First-principles data

At the r²SCAN level, a Mg_{Si} center in CoNiSi (No. 62) (1 out of 8) (remark: doubtful) shows a total spin magnetic moment of the cell of 9.343 Bohr magnetons and a maximum local spin moment of 1.160 Bohr magnetons. According to HSE, a Nb_{Sc} center (11-fold site) in Sc5Ga2Si (No. 69) (1 out of 20) has an energy of substitution of 0.80 eV. At the TASK level, CuAsSe2 (No. 62) shows a me* of 0.35 m₀. At the optB88-vdW level, the (001) surface of Ca3RhCu (Pmmn) (12.9 Å film) (remark: doubtful: it includes the strain energy of another functional's geometry) shows a surface energy σ of 0.69 J/m2. At the r2SCAN+SOC level, a neutral Va_{Sn} center (5-fold site) in Sr2Rh4Sn3Bi (No. 115) (periodic cell with 30 atoms) shows a DOS within ~0.4 eV of EF of 0.525 states/eV per atom. According to r²SCAN, ZrAu (No. 129) has a cell parameter a of 3.543 Å, a c-axis lattice parameter of 6.349 Å, a mass per unit volume of 12.01 g/cc, an average distance from each atom to its closest neighbor of 2.872 Å and a shortest nearest-neighbor distance of 2.872 Å. At the GGA-PBEsol level, BaCdOS(11-20) surface (No. 186) (film 8.3 angstroms in thickness) shows a calculated direct gap Eg,dir of 2.103 eV. According to r²SCAN, Mg2Zn4S5Te (No. 143) has a cell parameter a of 6.881 Å and a c-axis lattice parameter of 6.426 Å.